Calculated properties

- MnIrCo4 (F-43m): SevenNet-l3i5 (machine-learned potential) G_Hill 115.3 GPa, aggregate Young's modulus Y (VRH) 305.2 GPa, elastic constant C11 434.1 GPa, elastic constant C12 213.8 GPa, elastic constant C44 119.0 GPa, Poisson's ratio (Voigt–Reuss–Hill average) 0.323
- BiPt4Sc4Sb3 (#215): PET-OMAD-S (machine-learned potential) G_Hill 52.86 GPa, aggregate Young's modulus Y (VRH) 137.2 GPa, highest Γ-point phonon frequency of the simulation cell 247.2 cm⁻¹, mixing enthalpy with respect to F-43m ScPtSb and F-43m ScPtBi 1.190 meV per atom, Poisson's ratio (Voigt–Reuss–Hill average) 0.298, longitudinal sound velocity vl (polycrystalline) 4.288 km/s
- Cs2Rb2AuI2Br (Cmmm): GGA-PBEsol G_Hill 5.07 GPa, aggregate Young's modulus Y (VRH) 13.17 GPa, highest Γ-point phonon frequency of the simulation cell 85.86 cm⁻¹, mixing enthalpy with respect to Cmmm Cs2Rb2AuBr3 and Cmmm Cs2Rb2AuI3 6.398 meV per atom, Poisson's ratio (Voigt–Reuss–Hill average) 0.300, longitudinal sound velocity vl (polycrystalline) 2.060 km/s
- GaIn2LuO6 (#187): GGA-PBEsol G_Hill 56.14 GPa, aggregate Young's modulus Y (VRH) 151.1 GPa, elastic constant C11 245.9 GPa, elastic constant C12 163.0 GPa, elastic constant C13 105.2 GPa